First-principles data

PBE gives ordered RuGe0.5Si0.5 (space group P4/mmm) a calculated density of 9.426 g/cm3, an avg. NN distance rNN of 2.588 Å, an a-axis length of 4.227 Å, a c of 2.986 Å and a ⟨dNN⟩ (Ru site, 8-fold coordination) of 2.588 Å.
PBEsol predicts that Ti3PbBa2O9 (space group Cmm2) (remark: doubtful) has an effective mass of electrons of 0.64 m₀.